Within r2SCAN, titanium tantalum nitride (TiTaN) (P3m1) is found to have a ρ_calc of 10.48 g cm⁻³ and a DOS at the Fermi level of 0.26 per eV per atom. Within r²SCAN+rVV10, Pd21Ge8 (I41/a) is found to have a ρ_calc of 10.90 g cm⁻³, a formation energy with respect to competing phases of -5 meV atom⁻¹, a cohesive energy (E_coh) of 4.82 eV per atom and a DOS at the Fermi level of 0.28 per eV per atom. Measurements on it find a density of 10.92 g/cm³ (Pt8Al21 type). Within r²SCAN+rVV10, hafnium nitride (Hf3N) (P6322) is found to have a ρ_calc of 13.25 g cm⁻³, a formation energy with respect to competing phases of -20 meV atom⁻¹, a cohesive energy (E_coh) of 7.31 eV per atom and a DOS at the Fermi level of 0.24 per eV per atom. Within r²SCAN+rVV10, zirconium nickel antimonide (Zr3Ni3Sb4) (I-43d) is found to have a ρ_calc of 8.36 g cm⁻³, a formation energy with respect to competing phases of -5 meV atom⁻¹ and a cohesive energy (E_coh) of 5.12 eV per atom. yttrium rhodium phosphide (Y3Rh7P4) (C2/m) was studied in r2SCAN, where its ρ_calc equals 8.39 g cm⁻³, its formation energy with respect to competing phases equals 10 meV atom⁻¹, its cohesive energy (E_coh) equals 5.74 eV per atom and its DOS at the Fermi level equals 0.59 per eV per atom. copper mercury indium sulfide (CuHg2InS4) (Pmn21) was studied in r2SCAN, where its ρ_calc equals 6.26 g cm⁻³, its formation energy with respect to competing phases equals 16 meV atom⁻¹, its cohesive energy (E_coh) equals 2.79 eV per atom and its DOS at the Fermi level equals 0.00 per eV per atom. La2Te (Pnma) was studied in PBEsol, where its ρ_calc equals 6.93 g cm⁻³, its formation energy with respect to competing phases equals 72 meV atom⁻¹ and its DOS at the Fermi level equals 1.10 per eV per atom. Ra4Al2O7 (P21/c) was studied in r2SCAN, where its ρ_calc equals 7.46 g cm⁻³, its formation energy with respect to competing phases equals 6 meV atom⁻¹ and its cohesive energy (E_coh) equals 5.51 eV per atom. Within r²SCAN+rVV10, rubidium chromium tin sulfide (RbCrSnS4) (Pm) is found to have a ρ_calc of 3.60 g cm⁻³, a formation energy with respect to competing phases of -16 meV atom⁻¹ and a cohesive energy (E_coh) of 3.92 eV per atom. Within r2SCAN, CdHgSeS (R3m) is found to have a ρ_calc of 6.43 g cm⁻³, a formation energy with respect to competing phases of 46 meV atom⁻¹ and a cohesive energy (E_coh) of 2.24 eV per atom. Within r2SCAN, NaLi2Ag2 intermetallic (P4/mmm) is found to have a ρ_calc of 3.90 g cm⁻³, a formation energy with respect to competing phases of 122 meV atom⁻¹, a cohesive energy (E_coh) of 2.01 eV per atom and a DOS at the Fermi level of 0.32 per eV per atom. Bi4SiTe7 (P-3m1) was studied in r²SCAN+D4, where its ρ_calc equals 7.22 g cm⁻³ and its formation energy with respect to competing phases equals 79 meV atom⁻¹. barium aluminum phosphide (Ba3Al3P5) (R-3c) was studied in r²SCAN+rVV10, where its ρ_calc equals 3.62 g cm⁻³, its formation energy with respect to competing phases equals -13 meV atom⁻¹ and its cohesive energy (E_coh) equals 4.36 eV per atom. As measured, Ba3Al3P5 (R-3c) has a density of 3.624 g/cm³ (rhombohedral, 200 K, X-ray density). SrCdGa4O8 (Imm2) was studied in r2SCAN, where its ρ_calc equals 5.43 g cm⁻³, its formation energy with respect to competing phases equals 36 meV atom⁻¹ and its cohesive energy (E_coh) equals 4.76 eV per atom. SnNi2ZrScSb (R3m) was studied in r2SCAN, where its ρ_calc equals 7.23 g cm⁻³, its formation energy with respect to competing phases equals 14 meV atom⁻¹ and its cohesive energy (E_coh) equals 4.99 eV per atom. Within r²SCAN+rVV10, In2Pb3Bi2 intermetallic (Pnnm) is found to have a ρ_calc of 9.87 g cm⁻³, a formation energy with respect to competing phases of 116 meV atom⁻¹, a cohesive energy (E_coh) of 2.72 eV per atom and a DOS at the Fermi level of 0.48 per eV per atom. calcium zirconium oxide (Ca2ZrO4) (P4122) was studied in r2SCAN, where its ρ_calc equals 3.76 g cm⁻³, its formation energy with respect to competing phases equals 36 meV atom⁻¹ and its cohesive energy (E_coh) equals 6.49 eV per atom. Within r2SCAN, GaMg2PN4 (Pmn21) is found to have a ρ_calc of 3.88 g cm⁻³, a formation energy with respect to competing phases of 34 meV atom⁻¹ and a cohesive energy (E_coh) of 4.57 eV per atom. Within r²SCAN+rVV10, Pb7SeBr12 (R-3) is found to have a ρ_calc of 5.65 g cm⁻³, a formation energy with respect to competing phases of 58 meV atom⁻¹ and a cohesive energy (E_coh) of 3.07 eV per atom. Within r2SCAN, Y4PtZn intermetallic (F-43m) is found to have a ρ_calc of 6.62 g cm⁻³, a formation energy with respect to competing phases of 26 meV atom⁻¹, a cohesive energy (E_coh) of 4.55 eV per atom and a DOS at the Fermi level of 0.80 per eV per atom. Within r2SCAN, zinc tin sulfide (Zn2SnS4) (I-4) is found to have a ρ_calc of 4.00 g cm⁻³ and a formation energy with respect to competing phases of 45 meV atom⁻¹. yttrium gold germanide (Y4Au3Ge) (Amm2) was studied in r2SCAN, where its ρ_calc equals 8.88 g cm⁻³, its formation energy with respect to competing phases equals 23 meV atom⁻¹, its cohesive energy (E_coh) equals 4.78 eV per atom and its DOS at the Fermi level equals 0.76 per eV per atom. calcium bismuth scandium oxide (Ca2BiScO6) (P21/c) was studied in r2SCAN, where its ρ_calc equals 5.56 g cm⁻³, its formation energy with respect to competing phases equals -25 meV atom⁻¹ and its cohesive energy (E_coh) equals 5.44 eV per atom. Within r2SCAN, Ni2CrSe4 (Imma) is found to have a ρ_calc of 6.15 g cm⁻³, a formation energy with respect to competing phases of 23 meV atom⁻¹, a cohesive energy (E_coh) of 3.78 eV per atom and a DOS at the Fermi level of 0.40 per eV per atom. Within r²SCAN+rVV10, In3AlBi4 (P-43m) is found to have a ρ_calc of 6.91 g cm⁻³, a formation energy with respect to competing phases of 11 meV atom⁻¹, a cohesive energy (E_coh) of 2.75 eV per atom and a DOS at the Fermi level of 0.01 per eV per atom. yttrium scandium germanide (Y2ScGe2) (P4/mbm) was studied in optB86b-vdW, where its ρ_calc equals 5.43 g cm⁻³, its formation energy with respect to competing phases equals 26 meV atom⁻¹ and its DOS at the Fermi level equals 0.82 per eV per atom. Within PBEsol, strontium lanthanum telluride (SrLaTe2) (R-3m) is found to have a ρ_calc of 5.90 g cm⁻³, a formation energy with respect to competing phases of 36 meV atom⁻¹ and a DOS at the Fermi level of 0.49 per eV per atom. Zn2SiTe4 (I-42m) was studied in r2SCAN, where its ρ_calc equals 5.20 g cm⁻³, its formation energy with respect to competing phases equals 17 meV atom⁻¹ and its cohesive energy (E_coh) equals 2.74 eV per atom. titanium molybdenum boride (Ti3MoB4) (Pm) was studied in r2SCAN, where its ρ_calc equals 5.64 g cm⁻³, its formation energy with respect to competing phases equals -2 meV atom⁻¹, its cohesive energy (E_coh) equals 6.44 eV per atom and its DOS at the Fermi level equals 0.39 per eV per atom. Within r2SCAN, copper cadmium aluminum telluride (CuCdAlTe3) (Cc) is found to have a ρ_calc of 5.44 g cm⁻³, a formation energy with respect to competing phases of 14 meV atom⁻¹ and a cohesive energy (E_coh) of 3.02 eV per atom. sulvanite copper niobium sulfide (P-43m) was studied in r2SCAN, where its ρ_calc equals 4.14 g cm⁻³, its formation energy with respect to competing phases equals -59 meV atom⁻¹ and its cohesive energy (E_coh) equals 4.46 eV per atom. Within PBEsol, Ti3MoGa2 intermetallic (P-3m1) is found to have a ρ_calc of 6.90 g cm⁻³, a formation energy with respect to competing phases of -36 meV atom⁻¹ and a DOS at the Fermi level of 0.46 per eV per atom.